When monoclinic CdSnSi2O7 (space group C2, monoclinic) (-0.75% biaxial strain parallel to (001)) is calculated with MACE-MPA-0 (machine-learned potential), the elastic strain energy is 0.863 meV atom⁻¹ and the average in-plane stress (tensile positive) is -1.493 GPa.
We ran PBE+D4 on cubic LaAlO3 (space group Pm-3m) (+2% biaxial strain in the (111) plane, other dimensions held) and found that its elastic strain energy is 12.48 meV atom⁻¹ and its average in-plane stress (tensile positive) is 9.189 GPa.
We ran PBE+D3(BJ) on enargite Cu3AsS4 (+1.5% biaxial strain parallel to (001)) and found that its elastic strain energy is 3.867 meV atom⁻¹ and its average in-plane stress (tensile positive) is 2.261 GPa.
We ran PET-OMAD-S (machine-learned potential) on orthorhombic TaW (space group Cmme, orthorhombic) (+1% biaxial strain parallel to (100)) and found that its elastic strain energy is 3.042 meV atom⁻¹ and its average in-plane stress (tensile positive) is 2.968 GPa.
We ran PET-MAD-S 1.6 (machine-learned potential) on trigonal Hf3TaNb2C6 (space group P-3m1, trigonal) (-2.4% biaxial strain parallel to (11-20)) and found that its elastic strain energy is 23.06 meV atom⁻¹ and its average in-plane stress (tensile positive) is -13.71 GPa.
We ran PET-OMat-S (machine-learned potential) on rhombohedral AlBNAs (space group R3m, rhombohedral) (-2.25% biaxial strain parallel to (10-10)) and found that its elastic strain energy is 13.89 meV atom⁻¹ and its average in-plane stress (tensile positive) is -8.265 GPa.
We ran PET-OMat-S (machine-learned potential) on HfTi2NiSi4 (space group Pm) (-0.75% biaxial strain in the (100) plane) and found that its elastic strain energy is 1.093 meV atom⁻¹ and its average in-plane stress (tensile positive) is -1.444 GPa.
When hexagonal SiC (space group P-6m2, hexagonal) (uniaxially strained by +2% along [1-100], zero transverse strain) is calculated with r²SCAN+rVV10, the elastic strain energy is 9.268 meV atom⁻¹ and the uniaxial tensile stress (negative in compression) is 10.51 GPa.
We ran PET-OMat-S (machine-learned potential) on GeSc2SeTe3 (space group Imm2) (-2.25% biaxial strain in the (100) plane) and found that its elastic strain energy is 8.641 meV atom⁻¹ and its average in-plane stress (tensile positive) is -2.442 GPa.
When B2 CsCl (+1% biaxial strain parallel to (111)) is calculated with SevenNet-0 (machine-learned potential), the elastic strain energy is 0.368 meV atom⁻¹ and the average in-plane stress (tensile positive) is 0.158 GPa.
We ran PBE+D3(BJ) on monoclinic As2Se3 (space group C2/m, monoclinic) (+4.5% biaxial strain parallel to (100)) and found that its elastic strain energy is 25.91 meV atom⁻¹ and its average in-plane stress (tensile positive) is 3.707 GPa.
We ran MEAM (force field) on orthorhombic Co2Ni5 (space group Immm, orthorhombic) (+1% [100] uniaxial strain) and found that its elastic strain energy is 0.809 meV atom⁻¹ and its uniaxial tensile stress (negative in compression) is 2.336 GPa.
We ran CHGNet 0.3.0 (machine-learned potential) on tetragonal RhPt (space group P4/mmm, tetragonal) (+0.8% biaxial strain parallel to (110)) and found that its elastic strain energy is 0.853 meV atom⁻¹ and its average in-plane stress (tensile positive) is 1.177 GPa.
We ran MACE-MPA-0 (machine-learned potential) on orthorhombic ordered W0.5Mo0.5 (space group Cmmm, orthorhombic) (-2% biaxial strain parallel to (100)) and found that its elastic strain energy is 25.02 meV atom⁻¹ and its average in-plane stress (tensile positive) is -12.93 GPa.
When A15 Nb3Os (space group Pm-3n) (+2% uniaxial strain along [001], other dimensions held) is calculated with SevenNet-l3i5 (machine-learned potential), the elastic strain energy is 6.340 meV atom⁻¹ and the uniaxial tensile stress (negative in compression) is 5.718 GPa.
When rhombohedral Ta2NbWC4 (space group R3m, rhombohedral) (+4.5% shear, axes [1-100] and [11-20]) is calculated with PET-MAD-S 1.6 (machine-learned potential), the elastic strain energy is 9.909 meV atom⁻¹ and the tangential stress is 6.618 GPa.
When a sheet of Hf2S2SeTe (in-plane ε_xx = ε_yy = +2.4%) is calculated with DFT (PBEsol), the elastic strain energy is 10.38 meV atom⁻¹ and the mean in-plane stress (σ_xx + σ_yy)/2 (negative in compression) is 1.766 N/m.
We ran PET-MAD-S 1.6 (machine-learned potential) on orthorhombic AuAg9In2 (space group Cmmm, orthorhombic) (-1.6% [100] uniaxial strain) and found that its elastic strain energy is 1.141 meV atom⁻¹ and its uniaxial tensile stress (negative in compression) is -1.328 GPa.
When a sheet of WS2 (-1.5% uniaxial strain in its plane, at right angles to a shortest lattice vector) is calculated with MACE-MPA-0 (machine-learned potential), the elastic strain energy is 1.742 meV atom⁻¹ and the uniaxial stress as force per unit width (positive for tension) is -1.254 N/m.
When In4GaSb5 (space group Imm2) (+1.2% uniaxial strain along [001]) is calculated with DFT (PBE), the elastic strain energy is 0.601 meV atom⁻¹ and the uniaxial tensile stress (negative in compression) is 0.471 GPa.
We ran SevenNet-l3i5 (machine-learned potential) on monoclinic ZrO2 (space group P21/c) (-1.2% uniaxial strain along [100]) and found that its elastic strain energy is 0.980 meV atom⁻¹ and its uniaxial tensile stress (negative in compression) is -2.091 GPa.
When tetragonal ordered Sn0.5Ge0.5O2 (space group P-42_1m, tetragonal) (+1.5% shear, axes [001] and [110]) is calculated with SevenNet-l3i5 (machine-learned potential), the elastic strain energy is 0.786 meV atom⁻¹ and the tangential stress is 1.504 GPa.
We ran SevenNet-0 (machine-learned potential) on monoclinic ordered Mg0.4Zn0.6O (space group Cm, monoclinic) (biaxially strained by -1.5% in the (001) plane, cell otherwise fixed) and found that its elastic strain energy is 4.887 meV atom⁻¹ and its average in-plane stress (tensile positive) is -4.360 GPa.
We ran SevenNet-l3i5 (machine-learned potential) on trigonal Pb2MgS2Se (space group P-3m1, trigonal) (+3% biaxial strain parallel to (0001)) and found that its elastic strain energy is 10.95 meV atom⁻¹ and its average in-plane stress (tensile positive) is 2.282 GPa.
We ran GFN1-xTB (tight binding) on trigonal CoNi2Si6 (space group P-3m1, trigonal) (-4.5% biaxial strain parallel to (0001)) (remark: doubtful: it relaxed to a cell whose proportions differ from the given one's by over 8%) and found that its elastic strain energy is -9.026 meV atom⁻¹ and its average in-plane stress (tensile positive) is 0.280 GPa.
We ran SevenNet-0 (machine-learned potential) on cubic Cs2LiMnC6N6 (space group Fm-3m, cubic) (-1% [110] uniaxial strain) and found that its elastic strain energy is 0.012 meV atom⁻¹ and its uniaxial tensile stress (negative in compression) is -0.037 GPa.
We ran PET-OMAD-S (machine-learned potential) on a sheet of LiBiBr4 (in-plane ε_xx = ε_yy = +0.5%) and found that its elastic strain energy is 0.166 meV atom⁻¹ and its mean in-plane stress (σ_xx + σ_yy)/2 (negative in compression) is 0.112 N/m.
When Mo2As2O (space group R-3m) (+3% uniaxial strain along [0001], other dimensions held) is calculated with PET-MAD-S 1.6 (machine-learned potential), the elastic strain energy is 7.935 meV atom⁻¹ and the uniaxial tensile stress (negative in compression) is 3.766 GPa.
We ran GFN1-xTB (tight binding) on zinc-blende CuBr (+2% biaxial strain parallel to (111)) and found that its elastic strain energy is 4.304 meV atom⁻¹ and its average in-plane stress (tensile positive) is 1.411 GPa.
When stannite Cu2ZnSnSe4 (+4.5% biaxial strain parallel to (001)) is calculated with DFT (PBEsol), the elastic strain energy is 15.98 meV atom⁻¹ and the average in-plane stress (tensile positive) is 2.356 GPa.
When orthorhombic FeVO4 (space group Cmcm, orthorhombic) (+0.75% shear, axes [010] and [001]) is calculated with PET-OMat-S (machine-learned potential), the elastic strain energy is 0.135 meV atom⁻¹ and the tangential stress is 0.432 GPa.
We ran DFT (PBE) on orthorhombic In2O3 (space group Pbca, orthorhombic) (-1.5% biaxial strain parallel to (001)) and found that its elastic strain energy is 4.324 meV atom⁻¹ and its average in-plane stress (tensile positive) is -3.360 GPa.